{"compound": "Ir single atom on pristine 2D hexagonal bilayer SiO2, free-standing", "system": "where it lands, in a periodic sheet of 84 atoms", "method": "r2SCAN+rVV10", "HOMO energy relative to the vacuum level on the atom's side [eV]": -5.20, "lowest unoccupied level relative to vacuum on the atom side [eV]": -3.83}
{"compound": "twin boundary on (21-32) in WC-type TaN", "method": "r²SCAN", "remark": "not checked against measurements", "ideal work of separation referenced to relaxed pristine surfaces [J/m²]": 3.62, "work of separation of the perfect crystal along the grain boundary planes [J/m²]": 6.99}
{"compound": "CH2C* → CHC* + H* on Mo(111)", "method": "optB88-vdW//rev-vdW-DF2", "remark": "the same calculation in rev-vdW-DF2 missed its lab check", "forward barrier E_a,fwd, referenced to the adsorbed reactant [eV]": 0.45}
{"compound": "Cl⁻ production by DEA to gas-phase SbCl2(NCO) with SbCl(NCO) as the neutral fragment", "method": "ωB97M-V//ωB97X-D3(BJ)", "remark": "not checked against measurements", "thermochemical threshold at 0 K [eV]": -0.21}
{"compound": "amorphous InGaZnO4", "system": "O atom (bonded to 2 In and 1 Ga; 3.11 Å from the defect) at an O vacancy (charge +2; the missing O was bonded to 1 In, 2 Ga and 1 Zn; nearest metals Ga at 2.2 Å, Ga at 2.2 Å, In at 2.3 Å, Zn at 2.7 Å and In at 3.3 Å)", "method": "HSE06 on r2SCAN geometries", "remark": "such values missed their lab check; a learned potential made the glass", "¹⁷O quadrupole coupling C_Q (eQV_zz/h) [MHz]": 6.10}
{"compound": "one Ta atom on free-standing monolayer 1T-HfS2 with one S vacancy in the upper face", "method": "HSE06+rVV10 on r2SCAN+rVV10 geometries", "remark": "not checked against measurements", "penetration barrier from above, relative to the landing site [eV]": 2.45, "penetration barrier from below, relative to the landing site [eV]": 2.92}
{"compound": "gaseous TiCl2(OH)", "system": "name: dichloro(hydroxo)titanium", "method": "binary-encounter-Bethe (BEB) theory on Hartree-Fock orbitals with an ωB97M-V threshold", "remark": "not checked against measurements; Hartree-Fock's electronic state may differ from DFT's", "total electron ionization cross section at 70 eV [Å²]": 11.6, "total electron ionization cross section at 100 eV [Å²]": 11.2, "total electron ionization cross section at 200 eV [Å²]": 8.98, "total electron ionization cross section at 500 eV [Å²]": 5.32, "total electron ionization cross section at 1000 eV [Å²]": 3.24}
{"compound": "the Zr vacancy on Al/Zr-terminated L12 Zr3Al(110)", "system": "ideal cut, lowest-energy termination", "method": "GGA-PBEsol", "remark": "not checked against measurements; its lowest form is Al vacancy plus Al on Zr's site; this ideal face wouldn't be stable in equilibrium", "300 °C effective formation energy referred to the bulk crystal at stoichiometry [eV]": 0.32}
{"compound": "O-site F dopant in a-Ga2O3", "system": "at an O site originally bonded to Ga at 1.86 Å, Ga at 1.89 Å, Ga at 1.96 Å", "method": "HISS", "remark": "a learned potential made the glass; not checked against measurements; one site in one model", "reaction energy for filling the oxygen vacancy with ½F2 (charge state 0 → +1, Fermi level at the CBM, negative if favorable) [eV]": -3.61, "reaction energy for filling the oxygen vacancy with ½F2 (charge state +2 → +1, Fermi level at the CBM, negative if favorable) [eV]": -5.73}
{"compound": "gas-phase reaction InCp3 + H2O → InCp2(OH) + CpH", "method": "transition-state theory on PBE0-D3(BJ)", "remark": "not checked against measurements; the saddle lies below the separated products; the barrier from the reactants' complex may be much higher", "log10(k′/s⁻¹), with k′ the pseudo-first-order rate constant at 100 Pa co-reactant and 200 °C": -0.8, "log10(k′/s⁻¹), with k′ the pseudo-first-order rate constant at 100 Pa co-reactant and 300 °C": -0.4, "log10(k′/s⁻¹), with k′ the pseudo-first-order rate constant at 100 Pa co-reactant and 400 °C": -0.2}
{"compound": "single oxygen vacancy near the interface between (100)-oriented orthorhombic Hf0.5Zr0.5O2 and the amorphous SiO2 beneath it", "system": "1.8 Å into the orthorhombic Hf0.5Zr0.5O2 from interface 1, total charge 0, reaction: the O vacancy + H2 → 2 H on its cations", "method": "HISS", "remark": "one path at one site in one model; an end point may not be fully relaxed; not checked against measurements", "energy change from the isolated neutral site and gaseous H2 to the initial state [eV]": 0.09}
{"compound": "elementary step cyclo[C(CCH)CCHCHCH]* → cyclo[C(CCH)CCCHCH]* + H* on the Ir(211) surface", "method": "harmonic transition-state theory on RPBE//rev-vdW-DF2", "log10 of the forward rate coefficient in s⁻¹ at 200 °C": 6.2, "log10 of the forward rate coefficient in s⁻¹ at 300 °C": 7.6, "log10 of the forward rate coefficient in s⁻¹ at 400 °C": 8.6, "log10 k_b (s⁻¹ per site, unit coverages) at 300 °C": 5.2}
{"compound": "titanium nitride TiN", "space_group": "#225", "system": "freestanding 0.64-nm-thick (100)-oriented thin film, 3 atomic layers", "method": "r²SCAN", "remark": "this method missed its lab check on elements' work functions", "work function Φ [eV]": 2.79}
{"compound": "trimethyl(pyrrolidino)silane adsorbed on β-Si3N4(0001) with 6.0 NH2 and 6.0 NH per nm²", "system": "coverage 0.67 per nm², intact", "method": "ωB97M-V//r2SCAN+rVV10", "remark": "not checked against measurements", "adsorbate binding energy E_b (more negative = stronger binding) [eV]": -0.71}
{"compound": "low quartz (SiO2)", "system": "(O_i–O_i) defect complex, charge -1, spin 1/2, about C1 symmetry, nucleus: O with 1 O at 1.31 Å and 1 Si at 1.97 Å, part of the defect, 1.31 Å from the atom with the most spin", "method": "HSE06", "principal component of A(¹⁷O) with the smallest absolute value [MHz]": 36.5, "¹⁷O HFC principal value A_ii (second largest in magnitude) [MHz]": 40.5, "¹⁷O HFC principal value A_ii (greatest in magnitude) [MHz]": -198, "core-polarization contribution to the ¹⁷O isotropic hyperfine coupling constant [MHz]": 64.5}
{"compound": "In-Ga-Zn oxide (amorphous, 2:2:1 metal atomic ratio)", "system": "O atom (bonded to 1 In, 1 Ga and 1 Zn; to 2 In and 1 Ga without the defect; 3.59 Å from the defect) at interstitial H (charge -1; as a hydroxyl; nearest metals Ga at 2.4 Å, In at 2.6 Å, In at 2.6 Å, In at 2.6 Å and In at 2.9 Å)", "method": "r²SCAN", "remark": "not checked against measurements; a learned potential made the glass; it may ionize in a larger cell; metals trap two of the electrons, and in HSE06 such forms are almost never as stable as charge +1; without the cell's charged background, about 0.2 eV higher per unit of positive charge; with the core hole its sign may differ", "initial-state O 1s core-level binding energy shift relative to the O average in the defect-free film [eV]": -0.76, "initial-state oxygen 1s core-electron binding energy minus that of the same atom without the defect [eV]": -0.88}
{"compound": "vacancy-compensated Sm-doped Pca2₁ HfO2, Sm on 18.8% of cation sites and vacancies on 4.69% of O sites", "system": "stress-free, one quasi-random Hf26Sm6O61 cell", "method": "r2SCAN+rVV10", "remark": "not checked against measurements; the polar phase is strongly distorted", "lattice constant a [Å]": 5.238, "unit-cell edge b [Å]": 5.122, "c-axis length [Å]": 5.142}
{"compound": "an adatom of I on free-standing monolayer 2H-WS2", "method": "HSE06", "remark": "such values missed their lab check", "(+/0) donor level above the valence band [eV]": 0.00, "donor ionization energy (+/0) [eV]": 2.36, "ε(+1/0) − E_vac [eV]": -6.12, "acceptor ionization energy (0/-) [eV]": 1.67, "(0/-) acceptor level below the conduction band [eV]": 0.69, "ε(0/-1) − E_vac [eV]": -4.44}
{"compound": "clean Cu(111)", "system": "ordered monolayer of the phosphonic acid C11H26NO3P (R-PO(OH)2 → RPO3H* + ½ H2, R = 11-aminoundecyl), 5.21 molecules per nm², 2 per cell", "method": "rev-vdW-DF2", "remark": "this kind of calculation missed its lab check; such tilts were far too large", "average tail tilt angle from the surface normal [degrees]": 30}
{"compound": "vacancy V_Al on Lu-terminated Al2Lu(100) (Strukturbericht C15)", "system": "ideal cut, lowest-energy termination", "method": "RPBE + transition-state theory with r2SCAN vibrations", "remark": "the same calculation in r2SCAN missed its lab check on pure metals' adatoms; its lowest form is Lu vacancy plus Lu on Al's site; this ideal face wouldn't be stable in equilibrium", "log10 D_slow (defect diffusivity in cm²/s along the slower of two orthogonal surface axes, 300 °C)": -18.2, "log10 of the surface mass-transport diffusion coefficient times surface layer thickness (δD_s, cm³/s) at 100 °C, slower of two perpendicular in-plane axes, stoichiometric crystal": -39.5, "log10 of the surface mass-transport diffusion coefficient times surface layer thickness (δD_s, cm³/s) at 300 °C, slower of two perpendicular in-plane axes, stoichiometric crystal": -28.8, "log10 of the surface mass-transport diffusion coefficient times surface layer thickness (δD_s, cm³/s) at 400 °C, slower of two perpendicular in-plane axes, stoichiometric crystal": -25.8}
{"compound": "Ge dangling bond backed by two Si and one Ge near the interface of SiO2 on relaxed Si0.5Ge0.5(001)", "system": "1.4 Å into the Si0.5Ge0.5 from interface 1", "method": "TASK", "remark": "one site in one model; shallow levels aren't counted", "thermodynamically stable charge state for E_F at the Si0.5Ge0.5 valence band maximum [e]": 0.00, "thermodynamically stable charge state at E_F = E_CBM in Si0.5Ge0.5 [e]": -1}
{"compound": "isolated Sb adatom on Co(0001)", "method": "RPBE", "nearest-neighbour distance to Co at the preferred adsorption site [Å]": 2.55, "vertical distance above the outermost atom of the clean surface, at the minimum-energy site [Å]": 2.09, "Bader charge q in the most favorable site [e]": 0.08, "adatom spin moment magnitude (Hirshfeld) at the preferred adsorption site [μB]": 0.13, "E(hcp) − E(fcc) [eV]": -0.009}
{"compound": "amorphous In-Ga oxide (In:Ga = 3:1)", "system": "O atom (neighbours In at 2.06 Å (which has 5 O), In at 2.16 Å (6 O), In at 2.19 Å (6 O), In at 2.32 Å (6 O)), defect-free, quenched sample 2, 1 eV broadening, energy scale calibrated to ZnO's measured peak", "method": "r2SCAN with half a core hole", "remark": "such values missed their lab check; a learned potential made the glass", "X-ray absorption onset E_onset at the O K edge (0.25 Mb criterion) [eV]": 531.39, "O K-edge XAS intensity-weighted average energy (IWAE, 528–548 eV) [eV]": 538.65, "O K-edge XAS peak position (1st of 3 peaks) [eV]": 533.6, "O K-edge absorption peak energy (2nd of 3 peaks) [eV]": 537.8, "oxygen K-edge NEXAFS peak position (3rd peak out of 3) [eV]": 540.3}
{"compound": "Ag", "system": "Al_Ag center", "method": "GGA-PBEsol", "remark": "this method missed its lab check", "V_rel [Å3]": -1.4, "dE_f/dε for biaxial strain in the (111) plane, tension positive [meV/%]": 11, "∂E_form/∂ε for [100] uniaxial loading with free lateral relaxation, tensile strain positive [meV/%]": 2}
{"compound": "isolated system of one neutral manganese atom and one neutral tin atom", "system": "lowest electronic state found, spin-unrestricted", "method": "scalar-relativistic r2SCAN", "⟨S²⟩ at 2.2 Å": 5.20, "⟨S²⟩ at 2.4 Å": 5.46}
{"compound": "the gas-phase dissociative ionization e⁻ + Mo(NCMe)2 → Mo(NCMe)⁺ (rearranged) + MeCN + 2 e⁻", "system": "NCMe: acetonitrile", "method": "PBE0-D3(BJ)//ωB97X-D3(BJ)", "remark": "not checked against measurements", "thermochemical threshold at 0 K [eV]": 5.88}
{"compound": "ordered PbZr0.5Ti0.5O3", "space_group": "#160", "system": "Nb_Zr center", "method": "DD-RSH-CAM", "remark": "this method missed its lab check", "most positive stable charge [e]": 1}
{"compound": "reaction AlCpCl* → AlCl* + (Cp)* on Al/Co-terminated CoAl(110)", "method": "harmonic transition-state theory on rev-vdW-DF2", "remark": "this method missed its lab check on barriers", "log10 of the forward rate coefficient in s⁻¹ at 200 °C": 8.7, "log10 of the forward rate coefficient in s⁻¹ at 300 °C": 9.6, "log10 of the forward rate coefficient in s⁻¹ at 400 °C": 10.2, "log10 k_b (s⁻¹ per site, unit coverages) at 300 °C": 10.6}
{"compound": "tungsten carbide W2C", "space_group": "#162", "system": "diffusion of interstitial H, at the highest saddle for diffusion within the (001) plane, H next to 3 W and 1 C", "method": "r²SCAN", "nearest H–W separation [Å]": 1.78, "nearest H–C separation [Å]": 2.25, "distance from H to the nearest ideal W lattice site [Å]": 1.56, "H jump distance [Å]": 1.71}
{"compound": "gas-phase fragmentation of TaH2Cl⁺ to H⁺ and neutral TaHCl", "method": "ωB97M-V//ωB97X-D3(BJ)", "remark": "not checked against measurements; a ground state's spin is unsure", "dissociation energy D_0 [eV]": 8.97}
{"compound": "Σ19 [1-10](331) symmetric tilt boundary in face-centred cubic Al", "method": "GGA-PBEsol", "remark": "the same calculation in r2SCAN missed its lab check", "σ_GB (grain boundary energy) [J/m²]": 0.537}
{"compound": "tetragonal (P42/nmc) ZrO2 with Ga on 6.25% of the cation sites and F on 3.12% of the anion sites", "system": "stress-free, one quasi-random Zr30Ga2O62F2 cell", "method": "r²SCAN", "remark": "not checked against measurements", "smallest of the three pseudocubic lattice parameters [Å]": 5.091, "second-longest pseudocubic lattice parameter [Å]": 5.093, "longest edge of the pseudocubic cell [Å]": 5.254}